Simulation summary

Calculations on rhombohedral HgMgO2 (R-3m) with DFT-HSE06 yield an atomic volume of 13.4 Å³/atom.